DFT results

Q: What does SevenNet-0 (machine-learned potential) give for ScNbO4 [P-4m2] (at 10 GPa)?
A: The volume per atom is 10.1 Å^3/atom.

Task: estimate the PET-OMAD-S (machine-learned potential) result for ordered Sn₀.₁₂₅Ge₀.₈₇₅ [Amm2] (-1% uniaxial strain parallel to [100]).
Answer: E_strain 0.659 meV atom⁻¹ and applied uniaxial stress (σ > 0 for tension) -0.890 GPa